Calculated properties

* reaction Ir(acac)(CO)2(g) + 1/2 CH3OH(g) → Ir(s) + Hacac(g) + 1/2 HCHO(g) + 2 CO(g), Hacac: acetylacetone (enol), acac: acetylacetonate: rev-vdW-DF2 (remark: this method missed its lab check, putting depositions too far uphill) ZPE-uncorrected reaction energy (electronic energies only) 1.65 eV, reaction free energy ΔG(T = 200 °C, p_i = 1 bar for each gas) 0.03 eV, reaction free energy ΔG(T = 300 °C, p_i = 1 bar for each gas) -0.26 eV, reaction free energy ΔG(T = 400 °C, p_i = 1 bar for each gas) -0.55 eV
* fluorinated monoclinic ZrO2(-111), with 18.0 F per nm², reaction Zr(OiPr)* + F* + iPrOH(g) → Zr(OiPr)2* + HF(g) at a top Zr atom (originally bonded to 6 F; already out on the surface, 6.4 Å from its lattice site), in a rebuilt form of the surface, 1.33 nm² cell: RPBE//r2SCAN+rVV10 (remark: not checked against measurements; includes a rearrangement of the surface; the last uptake includes an O atom's return to its site; the surface has many rebuilt forms, and lower ones may exist; the surface is metastable, as it has a lower form) ΔE of ligand uptake -0.39 eV
* an O vacancy near the interface of amorphous Al2O3 on ZnO(11-20), 5.6 Å into the ZnO from interface 2, at a site bonded to 4 Zn: HISS (remark: one site in one model; the same calculation in HSE06 missed its lab check) thermodynamic charge transition level ε(+2/0) referenced to the ZnO valence band maximum 2.25 eV
* adsorbed N atom on Rh(111) in the presence of preadsorbed ethylcyclopentadienyl (1.9 nm⁻²), 1.57 nm² cell: optB88-vdW//rev-vdW-DF2 (remark: the same calculation in rev-vdW-DF2 missed its lab check on clean surfaces) formation energy with NH3(g) and H2(g) as reference states 0.40 eV
* amorphous indium gallium zinc oxide with an atomic ratio of In:Ga:Zn = 5:1:6, Zn atom (bonded to 4 O; 2.81 Å from the defect) at interstitial H (charge -1; as a hydroxyl; nearest metals In at 2.7 Å, Zn at 2.7 Å, Ga at 2.8 Å, Zn at 2.8 Å and Zn at 3.3 Å): LAK on r2SCAN geometries (remark: such values missed their lab check; a learned potential made the glass; it may ionize in a larger cell; metals trap two of the electrons, and in HSE06 such forms are almost never as stable as charge +1) ⁶⁷Zn NQCC (C_Q) 19.0 MHz
* amorphous In-Zn-O with In:Zn = 1:1, O atom (bonded to 2 In and 1 Zn; 3.28 Å from the defect) at an O vacancy (charge 0; the missing O was bonded to 2 In and 2 Zn; nearest metals Zn at 1.7 Å, In at 1.8 Å, In at 2.1 Å, Zn at 2.3 Å and Zn at 3.0 Å): HSE06 on r2SCAN geometries (remark: such values missed their lab check; a learned potential made the glass) ¹⁷O quadrupole coupling constant (C_Q) 4.32 MHz
* O at an interstitial site in amorphous In-Zn oxide (In:Zn = 5:1 at. ratio), mean over sites: HSE06 (relaxed in HSE06) + transition-state theory with r2SCAN prefactors (remark: a learned potential made the glass; not checked against measurements; it may sooner change its charge at most sites; a lower hop is often missed) log₁₀(k/s⁻¹) for lowest-barrier transfer of the O–O bond to a new O pair, q = 0, 100 °C -7.0, log₁₀(k/s⁻¹) for lowest-barrier transfer of the O–O bond to a new O pair, q = 0, 250 °C -1.2, log₁₀(k/s⁻¹) for lowest-barrier transfer of the O–O bond to a new O pair, q = 0, 400 °C 2.0
* the reaction CH3CH(CH2)CH3* → CH3C(CH2)CH3* + H* on Al/Cu-terminated η2-CuAl(001) (axes b < c < a): harmonic transition-state theory on RPBE//rev-vdW-DF2 (remark: the barrier may be too low, as DFT didn't follow the whole path) log10 of the forward rate coefficient in s⁻¹ at 200 °C 3.1, log10 of the forward rate coefficient in s⁻¹ at 300 °C 4.9, log10 of the forward rate coefficient in s⁻¹ at 400 °C 6.1, common logarithm of the rate constant of the back reaction in s⁻¹ per site, at 300 °C and unit coverages 8.5
* adsorbate-free cubic-phase TaN(100) with structural distortion, surface N atom (bonded to 5 Ta, and to Si of the adsorbate; 0.7 Å below the adsorbate-free surface's top heavy atom) beside intact adsorbed SiF4, coverage 0.65 per nm²: r2SCAN+rVV10 (remark: the thin slab distorts; the surface is metastable, as it has a lower form; partly dissociated, with a bond stretched by over 18%) minimum N–Ta bond length 2.15 Å, length of the longest nitrogen–tantalum bond 2.34 Å, r(N_surf–Si_ads) 2.20 Å
* gas-phase dissociative electron attachment e⁻ + ScCp2H → ScCpH⁻ + Cp: PBE0-D3(BJ)//ωB97X-D3(BJ) (remark: not checked against measurements; a ground state's spin is unsure) E_th (thermochemical, 0 K) 3.92 eV
* low-density amorphous structure of InGaZnO4 at 4.75 grams per cubic centimetre, O atom (bonded to 2 In and 1 Ga; 3.39 Å from the defect) at an O vacancy (charge 0; the missing O was bonded to 2 In and 1 Ga; nearest metals Ga at 1.4 Å, In at 2.0 Å, In at 2.0 Å, Ga at 3.1 Å and Zn at 3.1 Å): DFT (r2SCAN) (remark: not checked against measurements; a learned potential made the glass; with the core hole its sign may differ) initial-state oxygen 1s core-electron binding energy minus its mean value in the film without defects -0.51 eV, O 1s binding energy shift without final-state effects, relative to the same atom in the absence of the defect -0.03 eV
* titanium monosilicide in #62, Ar bound to the Ti vacancy, Ar next to 7 Si and 4 Ti: DFT (r2SCAN) (remark: not checked against measurements; the small cell strains the interstitial, raising its energy) interstitial Ar–vacancy binding energy without zero-point correction (positive = attractive) 4.49 eV, E_bind(Ar_i–vacancy) incl. ZPE (attraction positive) 4.50 eV
* niobium carbide in #225, tin interstitial: PBEsol on r2SCAN geometries (remark: not checked against measurements; the ideal crystal is unstable in this method; it pushes an atom of C off its site) heat of solution of Sn from bulk tin 11.22 eV
* 8-formula-unit perovskite SrZrO3 cell containing 1 Zr in place of Sr and 1 vacant Sr site, lowest arrangement found, stress-free, space group Pmm2, pseudocubic axes a ≤ b ≤ c: r2SCAN+rVV10 (remark: not checked against measurements) unit-cell edge length a 4.031 Å, lattice constant b 4.073 Å, cell parameter along the c axis 4.107 Å, formula unit volume V_fu 67.43 Å³, average cation–anion–cation bond angle between linked octahedra 152.4 °
* (100)-oriented Si0.5Ge0.5 (2×1 surface reconstruction, termination of 1 Cl/dimer atom), one impact of a neutral 50 eV Ar atom, incident along the normal, aimed at a point 0.1 Å from the highest atom, which is Cl, on a line that passes 0.10 Å from Cl 2.0 Å above the top and 0.75 Å from Ge at the top, slab at 0 K: r2SCAN molecular dynamics (remark: one trajectory, not a mean) minimum over time of the distance from the projectile to the nearest Cl atom 1.33 Å, minimum over time of the distance from the projectile to the nearest Ge atom 3.13 Å, maximum Si recoil energy in the slab 8.75 eV, maximum Ge recoil energy in the slab 27.54 eV, maximum Cl recoil energy in the slab 27.55 eV
* perovskite (SrTiO3)_8 containing 4 substitutional Ba at Sr positions, one quasi-random cell, (110) film at -2% biaxial strain, space group Ama2, pseudocubic axes a ≤ b: DFT (LDA) (remark: not checked against measurements; for one orientation of the dopants; the cell is polar, so this may be a frozen ferroelectric's response; omits the quantum motion that keeps real SrTiO3 non-polar; includes local shifts around the defects) P_ion (formal charges) 12.8 μC/cm²
* reaction of Al(C2H5)2(NH2) with NH3 to form Al(C2H5)(NH2)2 and C2H6 in the gas phase: PW6B95-D3(BJ)//ωB97X-D3(BJ) (remark: the same calculation in ωB97M-V missed its lab check on activation energies) activation enthalpy at 298 K relative to the separated reactants on the singlet surface 32.1 kJ mol⁻¹
* the reaction SiH3I* → SiH2I* + H* on Sc/Si-terminated ScSi(010) (axes c < a < b): optB88-vdW//rev-vdW-DF2 (remark: the same calculation in rev-vdW-DF2 missed its lab check; a pose with a barely broken bond is lower; the path may rise further; the barrier may be far too high, as the path may not begin at the reactant's lowest pose; it probably has a faster way to split; only an estimate, as no saddle converged) E_a from the adsorbed reactant 1.15 eV
* cubic diamond (carbon), aluminum-vacancy complex, net spin 1 μB at charge 0 and 2 μB at charge -1: HISS offset ΔQ of the potential energy curve minima for charge states 0 and -1 1.48 amu^½ Å, maximum displacement of any atom between the q = 0 and q = -1 geometries 0.27 Å
* atomic Ni on NiSi2(111), Si termination, precovered by 7.8 Si per nm², 1.15 nm² cell: optB88-vdW//rev-vdW-DF2 (remark: the same calculation in rev-vdW-DF2 missed its lab check on clean surfaces) E_form relative to bulk Ni -0.27 eV, E_ads − E_ads(clean surface), positive if weaker -0.04 eV
* the reaction H2O* + F* → HF* + OH* on Ru(0001) precovered with 11.8 F per nm², 1.02 nm² cell: rev-vdW-DF2 (remark: this method missed its lab check on clean surfaces' barriers; an adsorbed state may be short-lived) E_a,rev (from separately adsorbed products) 0.58 eV
* addition CrO2Cl2(g) + BCl3(g) → CrO(BCl2O)Cl3(g): r2SCAN-D4//ωB97X-D3(BJ) (remark: not checked against measurements; part of the path wasn't followed, so the barrier may be higher) enthalpy of the singlet transition state for step 1 of 2 relative to the separated reactants at 298 K 39.0 kJ mol⁻¹
* periclase (magnesium oxide), nitrogen at the oxygen position paired with nitrogen at the oxygen position, charge +3, spin 1/2, about C2v symmetry, nucleus: Mg with 5 O at 1.97 to 2.13 Å and 1 N at 2.17 Å, 2.17 Å from the atom with the most spin, mean of 2 alike: DD-PBE0 on HSE06 geometries (remark: the isotropic part lacks core polarization) ²⁵Mg isotropic hyperfine coupling constant -5.47 MHz, axial component b of the ²⁵Mg hyperfine tensor (A_∥ = A_iso + 2b) -1.07 MHz
* zirconium in #194, vacancy-mediated migration of sodium, on Zr's site, paired with a vacancy of Zr: DFT (r2SCAN) (remark: not checked against measurements) barrier to migration parallel to the (001) plane 0.77 eV, upper bound on the 3D migration barrier 0.86 eV, E_saddle,max (solute hops) − E_min (solute–vacancy pair) 0.35 eV, solute–vacancy binding energy (positive = attractive) 0.21 eV
* gaseous BF(NH2), name: amidofluoroboron: G0W0@ωB97X-D3(BJ)//ωB97X-D3(BJ) (remark: not checked against measurements) binding energy of the occupied level numbered 1 from the HOMO, degenerate sets counted once 8.9 eV, binding energy of the occupied level numbered 2 from the HOMO, degenerate sets counted once 11.7 eV, binding energy of the occupied level numbered 3 from the HOMO, degenerate sets counted once 15.5 eV, binding energy of the occupied level numbered 4 from the HOMO, degenerate sets counted once 15.9 eV, binding energy of the occupied level numbered 5 from the HOMO, degenerate sets counted once 16.3 eV, binding energy of the occupied level numbered 6 from the HOMO, degenerate sets counted once 17.5 eV
* Ni in Fm-3m, Ti on Ni's site next to a vacancy of Ni, in the lowest form on its migration path: RPBE (remark: this method missed its lab check) relaxation volume -0.6 Å³
* amorphous indium gallium zinc oxide with an atomic ratio of In:Ga:Zn = 2:3:1, In atom (with a share of the trapped electrons; neighbours O at 2.08, 2.11 and 2.18 Å; nearest metal Ga at 2.71 Å; 1.66 Å from the defect) at an O vacancy (charge 0; the missing O was bonded to 2 In and 1 Ga; nearest metals Ga at 1.5 Å, In at 1.7 Å, In at 2.5 Å, Ga at 2.8 Å and Zn at 3.1 Å): r2SCAN ΔSCF (remark: not checked against measurements; a learned potential made the glass) In 3d chemical shift in binding energy, referenced to the average of all In sites in the defect-free film -0.29 eV
* cobalt monosilicide in #198, randomly distributed substitutional Co on Si sites, 3.1 per 100 lattice sites, or 6% of the Si sites, begun with parallel moments: r2SCAN on PBEsol geometries (remark: this functional tends to overestimate metals' moments) mean absolute local magnetic moment 0.20 μB, max. abs. site magnetic moment 1.96 μB
* breaking of the Si-O bond in a cluster model of SiO2, SiF3-OSi(OH)3, by aqueous H2O2 along a pathway that preserves the latter's O-O bond, 3 further explicit waters, etchant at 1 mol/L, associative path: ωB97M-V/C-PCM//B3LYP-D4 (remark: this method missed its lab check) Gibbs free energy barrier at 25 °C (largest rise from the reactants or any preceding minimum) 64.6 kJ mol⁻¹, log₁₀(k_TST/s⁻¹) per bond (25 °C, [etchant] = 1 M) 1.5
* MgZnO2 (Pmc2₁) with 3.12% Sb on the Zn site, 6.6×10²⁰ Sb atoms/cm³, ordered alloy, periodic array of neutral dopants, at the undoped r2SCAN lattice, site symmetry m, no spin-orbit coupling: TASK on r2SCAN geometries (remark: not checked against measurements; another form is close in energy, and other methods may prefer it; one dopant per cell can't show mixed charge states) n/N_D 1
* 180-degree domain wall on (11-20) in R3c-phase LiNbO3, the Y wall, at -1% biaxial strain across the polar axis: r2SCAN+rVV10 (remark: not checked against measurements) computed bandgap (of a single domain, on the supercell's k-mesh) 4.02 eV, computed bandgap (with the walls, on the supercell's k-mesh) 3.55 eV, ΔE_v (relative to single domain) 0.08 eV, conduction-band edge shift relative to a single domain -0.39 eV
* amorphous indium gallium zinc oxide with an atomic ratio of In:Ga:Zn = 3:1:1, Ga atom (bonded to 5 O; 3.23 Å from the defect) at an O vacancy with one H 4.0 Å away (charge -1; as H on metal; the missing O was bonded to 2 In and 2 Zn; the metals nearest to the vacant site are Ga at 1.6 Å, In at 1.6 Å, Zn at 2.1 Å, Ga at 3.2 Å and Zn at 3.4 Å): HSE06 on r2SCAN geometries (remark: such values missed their lab check; a learned potential made the glass; it may ionize in a larger cell; metals trap two of the electrons, and in HSE06 such forms are almost never as stable as charge +1) ⁷¹Ga quadrupole coupling constant (C_Q) -16.3 MHz